| crystal | case | functional | remark | neutral H₂O removal energy at frozen geometry [eV] |
|---|---|---|---|---|
| fluorinated monoclinic HfO2(001), with 7.6 bridging F per nm², then modified (added HF: 5.7 per nm²) | recoil ejection of H2O from the surface, kick along the outward normal to the group H2O as a whole, which has 1 O-Hf bond to the surface and whose O lies 0.31 Å below the highest atom, 1.06 nm² cell at 0 K | RPBE on r²SCAN geometries | not checked against measurements | 0.92 |